First-principles data

compound	symmetry	case	functional	remark	energy difference E − E_FM (reference initialized as FM) [meV per V atom]
orthorhombic Hf1 O8 V2 W1	#65	antiferromagnetic order between adjacent (010) planes	LDA	doubtful: it includes the strain energy of another functional's geometry	35.60
monoclinic In1 Te4 V1	#11	spin-restricted	LAK	doubtful: it includes the strain energy of another functional's geometry	518.3
monoclinic F5 Li1 V1	#15	spin-restricted	PBE	-	294.5
VNbSe4	P21/c	no spin	rev-vdW-DF2	doubtful: it includes the strain energy of another functional's geometry	100.9
monoclinic O4 V1 W1	#14	spin-restricted	PBE+U	doubtful: it includes the strain energy of another functional's geometry	1467
orthorhombic Nb1 O4 V1	#51	antiferromagnetic order between adjacent (010) planes	PBE+U	doubtful: it includes the strain energy of another functional's geometry	344.7
tetragonal Hf1 N2 V1	#123	spin-restricted	WC	doubtful: it includes the strain energy of another functional's geometry	18.07
hexagonal Ba1 Se3 V1	#194	spin-restricted	LDA	doubtful: it includes the strain energy of another functional's geometry	22.30
spinel Mg2VO4	-	spin-restricted	LDA	-	184.4
corundum-type divanadium trioxide	#167	spin-restricted	PBE	-	127.4
HfVO4	Pc	no spin	PBEsol	-	170.6
orthorhombic Hf1 N4 V1 Zr2	#25	spin-restricted	r2SCAN	doubtful: it includes the strain energy of another functional's geometry	523.6
rutile vanadium(IV) oxide	-	antiferromagnetic order between adjacent (001) planes	LDA+U	doubtful: it includes the strain energy of another functional's geometry	35.80
hexagonal S1 Te2 V2	#187	spin-restricted	TPSS	doubtful: it includes the strain energy of another functional's geometry	109.7
cubic Ga1 Sn1 V6	#200	spin-restricted	PW91	doubtful: it includes the strain energy of another functional's geometry	4.29
monoclinic In1 Se4 V1	#14	spin-restricted	WC	doubtful: it includes the strain energy of another functional's geometry	107.5